Formula  Space group  System  Method  Remark  Substitution energy [eV]
Ba4Ti3O10  Fmm2, No. 42  S incorporated on the O sublattice (SO) (site 2 of 4), 1 of 20 replaced  HSE06  doubtful: it includes the strain energy of another functional's geometry  1.68
ordered CdS0.5Te0.5  P3m1, No. 156  Sb incorporated on the S sublattice (SbS) (site 2 of 3), 1 of 9 replaced  r²SCAN  -  2.17
rock-salt CaO  Fm-3m  Ag substituting for Ca, 1 in 27  PBEsol  -  6.34
Ti2Pt2NiCuAl2  P-4m2, No. 115  Ag incorporated on the Ni sublattice (AgNi), 1 of 4 replaced  MACE-MPA-0 (machine-learned potential)  -  1.03
Sc3Ni2Ga  P4/mmm, No. 123  Co incorporated on the Ni sublattice (CoNi), 1 of 8 replaced  r2SCAN+rVV10  -  0.49
2H-MoSe2  P63/mmc  Na substituting for Mo, 1 in 8  r2SCAN+rVV10  doubtful: it includes the strain energy of another functional's geometry  4.43
Tl4PbTe3  I4/mcm, No. 140  Br incorporated on the Te sublattice (BrTe) (8-fold site), 1 of 12 replaced  r2SCAN+rVV10  doubtful: it includes the strain energy of another functional's geometry  -0.56
Ti4SnBiN2  P-6m2  As substituting for Bi, 1 in 4  r²SCAN  doubtful  -1.40
Y8GaGe3Te4  R-3m  Sn substituting for Ge, 1 in 6  MACE-MPA-0 (machine-learned potential)  -  0.58
ilmenite-type ZnSnO3  R-3, No. 148  Ru incorporated on the Zn sublattice (RuZn), 1 of 8 replaced  PBEsol  -  3.11
chalcopyrite AgInS2  I-42d, No. 122  Ta incorporated on the Ag sublattice (TaAg), 1 of 10 replaced  HSE06  doubtful: it includes the strain energy of another functional's geometry  2.83
Zr2AuAl2  P4/mbm  Ag substituting for Au, 1 in 8  PBEsol  -  1.07
Mn3Co  P4/mmm  Ni substituting for Co, 1 in 8  PBEsol  doubtful  0.27
C11b Cr2Al  -  Ir incorporated on the Al sublattice (IrAl), 1 of 9 replaced  MACE-MPA-0 (machine-learned potential)  -  0.20
YScIn2N4  P2_1/m, No. 11  Sr incorporated on the Y sublattice (SrY), 1 of 4 replaced  r2SCAN+SOC  doubtful: it includes the strain energy of another functional's geometry  3.80
LiNbO3-type MgTiO3  -  H incorporated on the O sublattice (HO), 1 of 24 replaced  HSE06  -  4.83
RuPS  P2_1/c, No. 14  Se incorporated on the S sublattice (SeS), 1 of 12 replaced  r²SCAN  -  0.62
BiTeO4  P1, No. 1  Sb incorporated on the Te sublattice (SbTe) (3-fold site), 1 of 8 replaced  PET-OMat-S (machine-learned potential)  -  -0.06
rock-salt MgO  -  Sn incorporated on the Mg sublattice (SnMg), 1 of 16 replaced  HSE06  doubtful: it includes the strain energy of another functional's geometry  6.99
ordered Sc0.4Ga0.2Al0.4N  R3m, No. 160  Hg incorporated on the Al sublattice (HgAl) (site 2 of 2), 1 of 8 replaced  MACE-MPA-0 (machine-learned potential)  -  6.75
ordered TiP0.5Sb0.5  P6_3/mmc, No. 194  Ge incorporated on the Sb sublattice (GeSb), 1 of 8 replaced  r2SCAN+SOC  -  0.48
Sc6SiSe3S2  C2/m, No. 12  In incorporated on the Sc sublattice (InSc) (site 2 of 2), 1 of 18 replaced  r²SCAN  -  3.53
Ag3SbS2Se2  C2, No. 5  Br incorporated on the S sublattice (BrS), 1 of 8 replaced  r²SCAN  -  -0.28
CaF2-type NiSi2  -  Sc incorporated on the Ni sublattice (ScNi), 1 of 8 replaced  r2SCAN+rVV10  doubtful: it includes the strain energy of another functional's geometry  2.74
cubic ZnTe  -  P incorporated on the Zn sublattice (PZn), 1 of 16 replaced  OFR2  doubtful: it includes the strain energy of another functional's geometry  3.61
BaNiSnGe2  I4mm, No. 107  Co incorporated on the Ni sublattice (CoNi), 1 of 5 replaced  PBEsol  -  0.45
AgIn3P2Te2  P-4m2, No. 115  S incorporated on the P sublattice (SP), 1 of 8 replaced  r2SCAN+SOC  doubtful: it includes the strain energy of another functional's geometry  0.12
GaAlO3  Cm, No. 8  Cl incorporated on the O sublattice (ClO) (site 1 of 9), 1 of 27 replaced  r²SCAN  -  8.58
Sr3Ag8In3  C2/m, No. 12  Zn incorporated on the In sublattice (ZnIn) (next to 6 Ag and 2 In), 1 of 6 replaced  PBEsol  -  0.29
Sr2AlNbO6  Fm-3m  Na substituting for Nb, 1 in 4  r2SCAN+rVV10  -  13.77
Ca3Ni7B2  C2/m, No. 12  Ag incorporated on the Ni sublattice (AgNi) (12-fold site), 1 of 21 replaced  N12  doubtful: it includes the strain energy of another functional's geometry  1.17
C  P6/mmm, No. 191  N at a substitutional site (NC), 1 of 36 replaced  rev-vdW-DF2  doubtful  0.82